Relaxed structures from a DFT study of Yb in place of Ga at the 180° domain wall on (21-30) in wurtzite GaN

They can include metastable forms and reference structures, such as a clean host or a free molecule. Learned potentials proposed many of the starting structures, and made any amorphous part.

The defect with the wall at one place (Ga107N108Yb), relaxed in r2SCAN+rVV10:
216
Lattice="10.3488 0 0 0 8.4054 0 -0.0001 2.9988 28.1843" pbc="T T T"
N 2.781 0.244 0.389
N 7.955 0.244 0.389
Ga 4.756 0.259 0.396
Ga 9.93 0.26 0.395
N 0.194 2.029 0.737
Ga 2.169 2.012 0.741
N 5.367 2.029 0.74
Ga 7.342 2.012 0.741
N 2.777 5.658 1.437
Ga 4.756 5.661 1.449
N 7.95 5.658 1.437
Ga 9.93 5.662 1.444
Ga 2.147 7.442 1.743
Ga 7.321 7.442 1.743
N 0.209 7.45 1.751
N 5.383 7.451 1.756
Ga 4.733 2.649 2.444
Ga 9.908 2.649 2.439
N 2.792 2.651 2.449
N 7.966 2.652 2.449
N 0.207 4.441 2.787
Ga 2.149 4.447 2.786
N 5.38 4.441 2.798
Ga 7.322 4.447 2.786
N 2.788 8.052 3.48
Ga 4.734 8.055 3.489
N 7.962 8.052 3.48
Ga 9.908 8.055 3.482
N 0.202 1.446 3.821
Ga 2.149 1.444 3.83
N 5.375 1.447 3.832
Ga 7.323 1.444 3.83
N 2.79 5.048 4.521
Ga 4.735 5.048 4.529
N 7.962 5.048 4.52
Ga 9.909 5.049 4.512
N 0.202 6.847 4.856
Ga 2.152 6.849 4.862
N 5.376 6.849 4.867
Ga 7.325 6.849 4.862
Ga 9.912 2.045 5.549
N 2.79 2.046 5.559
Ga 4.738 2.046 5.563
N 7.963 2.047 5.559
N 0.205 3.844 5.878
Ga 2.153 3.847 5.902
N 5.376 3.846 5.91
Ga 7.323 3.847 5.901
N 2.79 7.449 6.596
Ga 4.738 7.449 6.601
Ga 9.913 7.449 6.588
N 7.964 7.45 6.596
N 0.204 0.841 6.928
Ga 2.152 0.844 6.942
N 5.377 0.844 6.949
Ga 7.326 0.845 6.943
N 2.795 4.448 7.633
Ga 4.741 4.447 7.645
N 7.962 4.449 7.632
Ga 9.911 4.449 7.599
N 0.204 6.24 7.962
Ga 2.151 6.246 7.975
Ga 7.322 6.248 7.975
N 5.376 6.25 7.986
N 2.791 1.443 8.675
Ga 4.737 1.447 8.68
N 7.968 1.444 8.675
Ga 9.918 1.445 8.655
Ga 2.153 3.244 9.011
N 5.378 3.245 9.032
Ga 7.323 3.243 9.012
N 0.208 3.252 8.958
N 2.796 6.849 9.709
Ga 4.737 6.849 9.724
Ga 9.912 6.83 9.695
N 7.968 6.852 9.708
N 0.213 8.611 10.009
Ga 2.153 8.642 10.062
N 5.38 8.647 10.067
Ga 7.32 8.645 10.058
N 2.812 3.85 10.746
N 7.976 3.856 10.745
Ga 9.917 3.866 10.679
Ga 4.748 3.856 10.775
N 0.193 5.646 11.076
Ga 2.174 5.635 11.068
N 5.365 5.644 11.082
Ga 7.344 5.643 11.067
Ga 9.93 9.258 11.697
N 2.796 9.256 11.77
Ga 4.769 9.285 11.784
N 7.956 9.263 11.763
N 0.234 2.596 11.906
Ga 2.182 2.624 12.093
Ga 7.367 2.635 12.109
N 5.4 2.653 12.144
N 2.239 6.249 12.914
Ga 0.262 6.332 12.912
Ga 5.428 6.273 12.921
N 7.396 6.272 12.906
Ga 2.845 8.023 13.273
N 4.817 8.04 13.277
Ga 8.03 8.036 13.27
N 10.009 8.106 13.26
Yb 0.068 3.236 13.943
N 2.294 3.237 13.937
Ga 5.466 3.257 13.986
N 7.529 3.251 13.974
Ga 2.877 5.031 14.27
N 4.83 5.048 14.293
Ga 8.009 5.117 14.304
N 9.923 5.276 14.334
Ga 0.275 8.601 15.033
N 2.223 8.644 14.993
Ga 5.447 8.639 14.989
N 7.382 8.625 14.992
Ga 2.873 2.043 15.321
N 4.832 2.042 15.342
Ga 8.006 1.996 15.403
N 9.918 1.89 15.532
N 2.234 5.638 16.021
Ga 5.438 5.651 16.047
N 7.378 5.649 16.055
Ga 0.284 5.669 16.07
Ga 2.861 7.442 16.385
Ga 8.04 7.441 16.398
N 9.984 7.434 16.439
N 4.805 7.451 16.386
Ga 0.278 2.609 17.146
N 2.229 2.633 17.072
Ga 5.437 2.643 17.093
N 7.376 2.643 17.108
Ga 2.854 4.439 17.417
N 4.801 4.444 17.424
Ga 8.034 4.441 17.426
N 9.987 4.427 17.425
N 2.222 8.044 18.118
Ga 5.448 8.046 18.12
N 7.396 8.05 18.124
Ga 0.272 8.052 18.149
Ga 2.861 9.843 18.468
N 4.806 9.844 18.471
Ga 8.036 9.846 18.486
N 9.982 9.838 18.534
Ga 0.271 5.04 19.163
N 2.22 5.042 19.153
Ga 5.448 5.044 19.156
N 7.398 5.044 19.159
Ga 2.861 6.842 19.503
N 4.81 6.844 19.503
Ga 8.035 6.844 19.508
N 9.983 6.837 19.52
Ga 0.278 10.447 20.238
N 2.226 10.447 20.203
Ga 5.447 10.447 20.203
N 7.393 10.448 20.212
Ga 2.862 3.844 20.54
N 4.81 3.844 20.541
Ga 8.036 3.844 20.546
N 9.984 3.845 20.553
Ga 0.274 7.443 21.246
N 2.224 7.445 21.235
Ga 5.449 7.445 21.236
N 7.397 7.446 21.238
Ga 2.864 9.244 21.585
N 4.811 9.244 21.586
Ga 8.036 9.245 21.591
N 9.984 9.239 21.607
Ga 0.275 4.446 22.281
N 2.224 4.445 22.272
Ga 5.449 4.443 22.273
N 7.397 4.445 22.276
Ga 2.864 6.244 22.62
N 4.811 6.243 22.619
Ga 8.037 6.244 22.622
N 9.985 6.243 22.628
Ga 0.276 9.845 23.33
N 2.225 9.847 23.317
Ga 5.449 9.847 23.318
N 7.398 9.848 23.321
Ga 2.866 3.243 23.653
N 4.812 3.244 23.656
Ga 8.04 3.243 23.655
N 9.987 3.243 23.661
Ga 5.452 6.847 24.349
Ga 0.278 6.847 24.354
N 2.225 6.843 24.351
N 7.399 6.844 24.352
Ga 2.868 8.64 24.694
N 4.813 8.643 24.7
Ga 8.041 8.64 24.696
N 9.987 8.642 24.708
Ga 0.278 3.844 25.395
N 2.221 3.85 25.383
Ga 5.452 3.844 25.392
N 7.395 3.85 25.385
Ga 2.868 5.641 25.737
N 4.809 5.639 25.731
Ga 8.042 5.641 25.738
N 9.983 5.638 25.733
N 2.218 9.246 26.427
N 7.391 9.246 26.428
Ga 0.28 9.254 26.441
Ga 5.453 9.254 26.438
Ga 2.846 11.035 26.732
N 4.825 11.039 26.742
Ga 8.019 11.035 26.732
N 9.999 11.039 26.743
Ga 0.258 6.279 27.439
N 2.234 6.262 27.441
Ga 5.432 6.278 27.439
N 7.407 6.261 27.442
Ga 2.846 8.031 27.785
N 4.821 8.047 27.792
Ga 8.018 8.031 27.784
N 9.993 8.046 27.791

The defect with the wall at one place (Ga107N108Yb), relaxed in r2SCAN+rVV10:
216
Lattice="10.3488 0 0 0 8.4054 0 -0.0001 2.9988 28.1843" pbc="T T T"
N 2.781 0.244 0.389
N 7.955 0.244 0.389
Ga 4.756 0.26 0.397
Ga 9.93 0.26 0.395
N 0.194 2.029 0.737
Ga 2.169 2.012 0.741
N 5.367 2.03 0.74
Ga 7.342 2.012 0.741
N 2.777 5.658 1.437
Ga 4.755 5.662 1.448
N 7.95 5.658 1.436
Ga 9.93 5.663 1.443
Ga 2.147 7.442 1.743
Ga 7.321 7.442 1.742
N 0.209 7.45 1.752
N 5.383 7.451 1.756
Ga 4.732 2.65 2.444
Ga 9.907 2.65 2.439
N 2.792 2.652 2.449
N 7.966 2.652 2.449
N 0.206 4.441 2.786
Ga 2.148 4.448 2.785
N 5.379 4.441 2.797
Ga 7.321 4.448 2.784
N 2.787 8.053 3.481
Ga 4.733 8.056 3.489
N 7.961 8.053 3.48
Ga 9.907 8.055 3.483
N 0.201 1.446 3.822
Ga 2.148 1.444 3.83
N 5.374 1.448 3.832
Ga 7.322 1.444 3.83
N 2.788 5.049 4.52
Ga 4.734 5.049 4.527
N 7.961 5.049 4.518
Ga 9.908 5.051 4.511
N 0.201 6.848 4.858
Ga 2.15 6.85 4.864
N 5.375 6.85 4.868
Ga 7.324 6.85 4.862
Ga 9.911 2.045 5.55
N 2.789 2.047 5.56
Ga 4.736 2.046 5.563
N 7.962 2.047 5.559
N 0.203 3.845 5.876
Ga 2.151 3.848 5.9
N 5.374 3.847 5.907
Ga 7.321 3.848 5.898
N 2.788 7.45 6.598
Ga 4.736 7.451 6.601
N 7.962 7.452 6.594
Ga 9.912 7.451 6.589
N 0.202 0.843 6.93
Ga 2.15 0.845 6.944
N 5.375 0.846 6.949
Ga 7.325 0.846 6.943
N 2.792 4.449 7.63
Ga 4.738 4.448 7.64
Ga 9.908 4.449 7.594
N 7.959 4.45 7.627
N 0.202 6.238 7.962
Ga 2.151 6.246 7.981
N 5.374 6.25 7.986
Ga 7.321 6.249 7.976
N 2.788 1.446 8.679
Ga 4.737 1.447 8.683
N 7.966 1.448 8.677
Ga 9.918 1.445 8.662
N 5.375 3.249 9.027
Ga 7.32 3.248 9.008
N 0.205 3.257 8.955
Ga 2.15 3.251 9.011
N 2.787 6.841 9.716
N 7.961 6.846 9.706
Ga 9.91 6.832 9.69
Ga 4.733 6.852 9.718
N 0.205 8.614 10.016
Ga 2.15 8.64 10.055
Ga 7.319 8.645 10.051
N 5.374 8.652 10.071
N 2.805 3.86 10.742
N 7.969 3.863 10.737
Ga 9.912 3.863 10.674
Ga 4.745 3.851 10.768
Ga 2.147 5.648 11.116
N 5.375 5.649 11.105
N 0.199 5.652 11.108
Ga 7.314 5.652 11.094
Ga 9.914 9.234 11.733
N 2.808 9.24 11.792
N 7.972 9.248 11.788
Ga 4.742 9.264 11.814
N 0.228 2.587 11.892
Ga 2.179 2.627 12.077
N 5.393 2.647 12.132
Ga 7.364 2.639 12.093
N 2.783 6.262 12.828
Ga 4.761 6.284 12.82
N 7.925 6.284 12.796
Ga 9.905 6.357 12.806
Ga 2.174 8.041 13.169
N 0.198 8.113 13.166
N 5.357 8.06 13.178
Ga 7.329 8.053 13.161
Yb 0.07 3.236 13.93
N 2.29 3.227 13.927
N 7.525 3.244 13.961
Ga 5.469 3.26 13.972
Ga 2.859 5.002 14.31
N 4.853 5.033 14.312
Ga 7.993 5.094 14.33
N 9.95 5.256 14.361
N 2.243 8.644 15.019
Ga 5.421 8.648 15.03
N 7.393 8.627 15.02
Ga 0.259 8.604 15.068
Ga 2.875 2.033 15.315
N 4.829 2.05 15.337
Ga 8.008 1.991 15.395
N 9.918 1.897 15.528
N 2.235 5.637 16.032
Ga 5.442 5.649 16.041
Ga 0.291 5.668 16.074
N 7.378 5.652 16.059
Ga 2.864 7.44 16.383
N 4.802 7.442 16.392
Ga 8.044 7.443 16.393
N 9.984 7.428 16.448
Ga 0.281 2.612 17.146
N 2.233 2.633 17.069
Ga 5.44 2.647 17.091
N 7.379 2.645 17.103
Ga 2.861 4.435 17.426
N 4.806 4.446 17.427
Ga 8.039 4.439 17.429
N 9.99 4.428 17.431
N 2.225 8.041 18.121
Ga 5.453 8.045 18.124
N 7.399 8.047 18.125
Ga 0.277 8.052 18.157
Ga 2.863 9.841 18.465
N 4.809 9.843 18.468
Ga 8.038 9.846 18.482
N 9.984 9.839 18.532
Ga 0.274 5.039 19.167
N 2.223 5.041 19.156
Ga 5.452 5.043 19.157
N 7.401 5.044 19.159
Ga 2.864 6.842 19.505
N 4.813 6.843 19.505
Ga 8.038 6.844 19.509
N 9.986 6.836 19.523
Ga 0.28 10.447 20.238
N 2.229 10.446 20.201
Ga 5.449 10.447 20.201
N 7.396 10.448 20.21
Ga 2.865 3.842 20.542
N 4.813 3.843 20.542
Ga 8.038 3.843 20.546
N 9.986 3.844 20.555
Ga 0.277 7.443 21.249
N 2.226 7.444 21.237
Ga 5.452 7.445 21.237
N 7.399 7.446 21.24
Ga 2.866 9.244 21.585
N 4.813 9.244 21.585
Ga 8.038 9.245 21.59
N 9.986 9.239 21.607
Ga 0.277 4.445 22.283
N 2.226 4.444 22.274
Ga 5.452 4.443 22.274
N 7.399 4.445 22.276
Ga 2.865 6.243 22.621
N 4.813 6.242 22.62
Ga 8.039 6.244 22.623
N 9.987 6.242 22.63
Ga 0.277 9.845 23.33
N 2.227 9.847 23.317
Ga 5.451 9.846 23.318
N 7.399 9.848 23.32
Ga 2.868 3.242 23.654
N 4.814 3.243 23.657
Ga 8.041 3.243 23.655
N 9.988 3.243 23.663
Ga 5.453 6.846 24.35
Ga 0.279 6.847 24.355
N 2.227 6.843 24.352
N 7.4 6.843 24.353
Ga 2.869 8.64 24.694
N 4.814 8.643 24.7
Ga 8.042 8.64 24.696
N 9.988 8.642 24.708
Ga 0.279 3.844 25.396
N 2.222 3.85 25.384
Ga 5.453 3.844 25.393
N 7.396 3.85 25.385
Ga 2.869 5.641 25.738
N 4.81 5.639 25.731
Ga 8.043 5.641 25.738
N 9.984 5.638 25.734
N 2.219 9.246 26.426
N 7.392 9.246 26.427
Ga 0.281 9.254 26.441
Ga 5.454 9.254 26.437
Ga 2.846 11.035 26.732
N 4.825 11.039 26.743
Ga 8.02 11.035 26.732
N 9.999 11.038 26.744
Ga 0.259 6.279 27.44
N 2.235 6.262 27.442
Ga 5.432 6.278 27.439
N 7.408 6.261 27.442
Ga 2.847 8.031 27.784
N 4.821 8.047 27.792
Ga 8.019 8.031 27.784
N 9.994 8.046 27.79

The defect with the wall at one place (Ga107N108Yb), relaxed in r2SCAN+rVV10:
216
Lattice="10.3488 0 0 0 8.4054 0 -0.0001 2.9988 28.1843" pbc="T T T"
N 2.784 0.244 0.392
N 7.957 0.244 0.392
Ga 4.759 0.26 0.398
Ga 9.932 0.26 0.398
N 0.196 2.029 0.739
Ga 2.172 2.012 0.743
N 5.37 2.03 0.741
Ga 7.345 2.012 0.743
N 2.78 5.658 1.438
Ga 4.759 5.662 1.45
N 7.952 5.658 1.439
Ga 9.932 5.662 1.446
Ga 2.15 7.442 1.745
Ga 7.323 7.442 1.746
N 0.211 7.45 1.755
N 5.386 7.451 1.758
Ga 4.735 2.65 2.445
Ga 9.91 2.65 2.441
N 2.795 2.652 2.45
N 7.968 2.652 2.451
N 0.209 4.441 2.789
Ga 2.151 4.448 2.787
N 5.382 4.442 2.798
Ga 7.324 4.448 2.788
N 2.79 8.053 3.483
Ga 4.736 8.056 3.491
N 7.964 8.053 3.483
Ga 9.91 8.056 3.486
N 0.203 1.446 3.824
Ga 2.151 1.444 3.831
N 5.377 1.448 3.832
Ga 7.325 1.444 3.832
Ga 4.737 5.05 4.528
N 7.963 5.049 4.523
N 2.791 5.05 4.52
Ga 9.91 5.051 4.515
N 0.203 6.849 4.861
N 5.377 6.85 4.869
Ga 2.153 6.85 4.865
Ga 7.327 6.85 4.867
N 2.791 2.048 5.56
Ga 4.739 2.047 5.562
N 7.964 2.048 5.561
Ga 9.913 2.046 5.552
N 0.205 3.845 5.882
Ga 2.153 3.849 5.9
N 5.377 3.847 5.907
Ga 7.324 3.848 5.905
N 2.791 7.452 6.598
Ga 4.739 7.451 6.602
N 7.964 7.451 6.601
Ga 9.914 7.451 6.593
N 0.205 0.844 6.931
Ga 2.152 0.847 6.942
N 5.378 0.847 6.948
Ga 7.327 0.846 6.946
Ga 4.741 4.45 7.638
N 7.962 4.449 7.636
N 2.795 4.451 7.628
Ga 9.909 4.451 7.601
N 0.204 6.24 7.967
Ga 2.153 6.248 7.98
Ga 7.325 6.249 7.984
N 5.377 6.25 7.987
Ga 4.738 1.448 8.679
N 7.968 1.447 8.678
Ga 9.919 1.446 8.661
N 2.789 1.451 8.677
N 5.381 3.248 9.022
Ga 7.328 3.246 9.023
N 0.203 3.256 8.965
Ga 2.15 3.255 9.009
N 2.792 6.847 9.715
N 7.964 6.846 9.719
Ga 9.913 6.832 9.699
Ga 4.741 6.85 9.722
N 0.204 8.618 10.018
Ga 2.149 8.645 10.051
Ga 7.324 8.649 10.056
N 5.379 8.653 10.062
N 2.811 3.869 10.733
Ga 4.751 3.862 10.749
Ga 9.91 3.858 10.687
N 7.957 3.844 10.762
Ga 7.328 5.647 11.106
N 0.196 5.653 11.114
Ga 2.147 5.653 11.103
N 5.383 5.657 11.112
Ga 9.908 9.241 11.732
N 2.813 9.242 11.784
Ga 4.748 9.247 11.801
N 7.96 9.255 11.793
N 0.271 2.586 11.907
Ga 2.181 2.633 12.071
Ga 7.309 2.644 12.165
N 5.354 2.652 12.152
N 2.809 6.271 12.83
Ga 4.744 6.269 12.849
Ga 9.904 6.324 12.847
N 7.962 6.245 12.851
Ga 7.344 8.042 13.16
N 0.182 8.111 13.155
Ga 2.162 8.057 13.152
N 5.369 8.052 13.167
N 7.896 3.235 13.895
Yb 10.117 3.25 13.885
N 2.662 3.26 13.869
Ga 4.718 3.28 13.865
Ga 7.327 5.021 14.217
Ga 2.201 5.113 14.232
N 5.333 5.051 14.222
N 0.246 5.28 14.264
N 2.229 8.626 15.013
N 7.399 8.633 15.013
Ga 5.426 8.668 15.011
Ga 0.254 8.595 15.057
Ga 2.82 2 15.377
N 4.789 2.036 15.353
Ga 8.015 1.99 15.389
N 9.967 1.895 15.539
N 7.402 5.644 16.058
Ga 0.294 5.682 16.128
N 2.277 5.65 16.096
Ga 5.423 5.658 16.073
Ga 2.879 7.445 16.391
Ga 8.036 7.429 16.378
N 9.971 7.429 16.443
N 4.813 7.457 16.383
N 2.223 2.639 17.098
Ga 5.448 2.644 17.069
N 7.387 2.64 17.091
Ga 0.281 2.611 17.159
Ga 2.878 4.432 17.439
N 4.817 4.436 17.431
Ga 8.039 4.439 17.415
N 9.988 4.423 17.438
N 2.227 8.048 18.126
N 7.403 8.043 18.119
Ga 5.46 8.05 18.123
Ga 0.276 8.055 18.155
Ga 2.871 9.841 18.482
N 4.816 9.848 18.465
Ga 8.038 9.841 18.478
N 9.982 9.836 18.541
Ga 0.28 5.037 19.176
N 2.228 5.038 19.168
Ga 5.462 5.041 19.163
N 7.408 5.039 19.157
Ga 2.866 6.841 19.506
N 4.816 6.842 19.5
Ga 8.042 6.841 19.504
N 9.99 6.835 19.521
Ga 0.282 10.444 20.244
N 2.232 10.447 20.212
Ga 5.454 10.447 20.2
N 7.399 10.446 20.207
N 4.817 3.843 20.544
Ga 8.042 3.841 20.545
Ga 2.869 3.843 20.552
N 9.99 3.841 20.56
Ga 0.28 7.442 21.25
N 2.23 7.444 21.24
Ga 5.455 7.444 21.235
N 7.403 7.443 21.237
Ga 2.87 9.242 21.591
N 4.817 9.243 21.584
Ga 8.041 9.243 21.589
N 9.989 9.237 21.611
Ga 0.281 4.444 22.287
N 2.229 4.444 22.281
Ga 5.456 4.442 22.276
N 7.403 4.443 22.276
Ga 2.869 6.243 22.624
N 4.817 6.242 22.62
Ga 8.042 6.243 22.622
N 9.99 6.241 22.631
Ga 0.28 9.844 23.334
N 2.23 9.846 23.322
Ga 5.454 9.845 23.318
N 7.403 9.846 23.32
Ga 2.871 3.241 23.659
N 4.817 3.242 23.659
Ga 8.044 3.241 23.656
N 9.991 3.241 23.666
Ga 0.282 6.846 24.357
N 2.23 6.843 24.354
Ga 5.457 6.846 24.35
N 7.404 6.842 24.353
Ga 2.872 8.639 24.698
N 4.818 8.642 24.701
Ga 8.045 8.639 24.697
N 9.991 8.64 24.711
Ga 0.282 3.843 25.399
N 2.225 3.849 25.388
Ga 5.457 3.843 25.394
N 7.399 3.849 25.386
Ga 2.872 5.64 25.74
N 4.813 5.638 25.732
Ga 8.046 5.64 25.739
N 9.987 5.638 25.736
N 2.222 9.245 26.429
N 7.395 9.245 26.428
Ga 0.283 9.253 26.444
Ga 5.457 9.254 26.439
Ga 2.849 11.034 26.735
N 4.828 11.038 26.745
Ga 8.023 11.034 26.735
N 10.002 11.038 26.747
Ga 0.261 6.278 27.442
N 2.237 6.261 27.444
Ga 5.436 6.278 27.44
N 7.411 6.261 27.443
Ga 2.849 8.031 27.786
N 4.824 8.046 27.793
Ga 8.022 8.03 27.786
N 9.996 8.045 27.794

The defect with the wall at one place (Ga107N108Yb), relaxed in r2SCAN+rVV10:
216
Lattice="10.3488 0 0 0 8.4054 0 -0.0001 2.9988 28.1843" pbc="T T T"
N 2.784 0.244 0.392
N 7.957 0.243 0.39
Ga 4.759 0.26 0.399
Ga 9.933 0.26 0.398
N 0.196 2.029 0.74
Ga 2.171 2.012 0.744
N 5.37 2.03 0.742
Ga 7.345 2.011 0.743
N 2.778 5.658 1.44
N 7.951 5.657 1.439
Ga 9.931 5.662 1.448
Ga 4.757 5.662 1.452
Ga 2.148 7.442 1.745
Ga 7.322 7.442 1.745
N 0.21 7.45 1.755
N 5.384 7.451 1.758
Ga 4.733 2.65 2.446
Ga 9.908 2.649 2.442
N 2.792 2.651 2.452
N 7.966 2.651 2.451
N 0.206 4.441 2.792
Ga 2.148 4.447 2.788
N 5.38 4.441 2.8
Ga 7.322 4.447 2.788
N 2.786 8.052 3.483
Ga 4.732 8.055 3.491
N 7.96 8.052 3.483
Ga 9.907 8.055 3.486
N 0.2 1.446 3.826
Ga 2.147 1.443 3.833
N 5.374 1.447 3.833
Ga 7.321 1.443 3.833
N 2.786 5.049 4.523
Ga 4.732 5.048 4.529
N 7.959 5.048 4.523
Ga 9.906 5.049 4.518
N 0.199 6.848 4.862
Ga 2.148 6.849 4.865
N 5.373 6.849 4.869
Ga 7.322 6.849 4.866
N 2.786 2.047 5.562
Ga 4.734 2.046 5.564
N 7.959 2.047 5.562
Ga 9.908 2.045 5.554
N 0.199 3.844 5.887
Ga 2.147 3.847 5.903
N 5.372 3.846 5.909
Ga 7.319 3.847 5.904
N 7.959 7.45 6.599
Ga 9.908 7.45 6.593
N 2.785 7.451 6.599
Ga 4.733 7.45 6.602
N 0.198 0.843 6.935
Ga 2.146 0.845 6.946
N 5.371 0.845 6.95
Ga 7.32 0.845 6.946
N 2.787 4.448 7.633
Ga 4.733 4.447 7.639
N 7.956 4.448 7.635
Ga 9.904 4.449 7.608
N 0.197 6.241 7.968
Ga 2.146 6.246 7.98
N 5.37 6.248 7.986
Ga 7.317 6.248 7.981
N 2.782 1.447 8.68
Ga 4.731 1.446 8.681
N 7.96 1.445 8.678
Ga 9.91 1.444 8.664
N 5.372 3.247 9.025
Ga 7.319 3.246 9.02
N 0.196 3.252 8.975
Ga 2.143 3.25 9.015
N 2.784 6.846 9.713
Ga 4.732 6.847 9.718
N 7.957 6.846 9.714
Ga 9.905 6.834 9.697
N 0.196 8.622 10.027
Ga 2.144 8.644 10.059
N 5.372 8.648 10.064
Ga 7.318 8.647 10.06
N 2.793 3.863 10.742
Ga 9.908 3.853 10.699
N 7.952 3.845 10.759
Ga 4.733 3.857 10.754
Ga 7.32 5.65 11.1
N 0.188 5.653 11.105
Ga 2.139 5.653 11.102
N 5.374 5.654 11.109
Ga 9.904 9.242 11.74
N 2.794 9.232 11.793
Ga 4.732 9.242 11.797
N 7.951 9.251 11.795
N 0.258 2.598 11.954
Ga 2.175 2.631 12.097
N 5.327 2.647 12.149
Ga 7.272 2.639 12.13
N 2.794 6.271 12.826
Ga 4.729 6.262 12.841
N 7.956 6.252 12.839
Ga 9.905 6.307 12.837
N 0.192 8.101 13.178
Ga 2.137 8.058 13.194
N 5.385 8.052 13.191
Ga 7.324 8.051 13.196
N 2.728 3.242 13.892
N 7.807 3.239 13.887
Yb 9.962 3.244 13.905
Ga 4.704 3.253 13.904
Ga 7.284 5.047 14.192
Ga 2.201 5.088 14.218
N 5.304 5.055 14.22
N 0.245 5.242 14.245
N 2.793 8.638 14.907
Ga 9.936 8.625 14.945
Ga 4.758 8.667 14.907
N 7.947 8.653 14.916
Ga 2.204 1.998 15.308
N 5.314 2.045 15.281
Ga 7.289 2.01 15.262
N 0.256 1.905 15.429
N 7.397 5.632 16.044
N 2.273 5.644 16.082
Ga 0.298 5.691 16.103
Ga 5.421 5.661 16.068
Ga 2.864 7.42 16.421
N 4.838 7.44 16.413
Ga 8.006 7.401 16.413
N 9.975 7.419 16.453
N 7.408 2.639 17.1
N 2.285 2.658 17.138
Ga 5.425 2.654 17.128
Ga 0.306 2.628 17.189
Ga 2.893 4.442 17.438
N 4.826 4.449 17.438
Ga 8.05 4.426 17.399
N 9.997 4.429 17.423
Ga 5.467 8.05 18.123
N 7.405 8.048 18.126
Ga 0.285 8.057 18.135
N 2.23 8.056 18.128
Ga 2.886 9.844 18.486
N 4.824 9.838 18.485
Ga 8.047 9.846 18.463
N 9.988 9.836 18.523
N 7.421 5.042 19.147
Ga 0.288 5.046 19.167
N 2.235 5.049 19.168
Ga 5.474 5.051 19.168
Ga 2.874 6.846 19.512
N 4.824 6.846 19.509
Ga 8.053 6.841 19.506
N 10 6.843 19.516
Ga 0.29 10.445 20.236
N 2.238 10.448 20.216
Ga 5.468 10.448 20.213
N 7.412 10.446 20.202
Ga 2.876 3.845 20.547
N 4.826 3.845 20.544
Ga 8.051 3.843 20.538
N 9.999 3.844 20.55
Ga 0.288 7.444 21.246
N 2.237 7.449 21.243
Ga 5.463 7.446 21.24
N 7.411 7.445 21.236
Ga 2.877 9.246 21.595
N 4.825 9.245 21.591
Ga 8.049 9.245 21.586
N 9.996 9.24 21.605
Ga 0.288 4.445 22.281
N 2.236 4.446 22.279
Ga 5.463 4.444 22.277
N 7.411 4.444 22.271
Ga 2.875 6.245 22.625
N 4.824 6.244 22.623
Ga 8.049 6.243 22.621
N 9.997 6.243 22.627
Ga 0.286 9.846 23.331
N 2.236 9.848 23.325
Ga 5.461 9.847 23.323
N 7.41 9.847 23.319
Ga 2.876 3.244 23.658
N 4.823 3.244 23.66
Ga 8.05 3.243 23.653
N 9.997 3.244 23.662
Ga 0.287 6.847 24.355
N 2.235 6.844 24.355
Ga 5.462 6.847 24.352
N 7.409 6.843 24.352
Ga 2.877 8.64 24.699
N 4.822 8.643 24.704
Ga 8.05 8.64 24.696
N 9.996 8.642 24.708
Ga 0.286 3.844 25.397
Ga 5.461 3.844 25.396
N 7.403 3.85 25.384
N 2.228 3.85 25.388
Ga 2.875 5.641 25.741
N 4.816 5.64 25.734
Ga 8.049 5.641 25.739
N 9.99 5.639 25.735
N 2.224 9.246 26.43
N 7.398 9.245 26.427
Ga 0.286 9.254 26.443
Ga 5.46 9.254 26.441
Ga 2.852 11.035 26.735
N 4.831 11.04 26.746
Ga 8.025 11.035 26.733
N 10.005 11.039 26.745
Ga 0.263 6.279 27.442
N 2.239 6.261 27.444
Ga 5.437 6.279 27.442
N 7.413 6.26 27.443
Ga 2.85 8.031 27.788
N 4.825 8.047 27.795
Ga 8.023 8.03 27.786
N 9.998 8.046 27.793
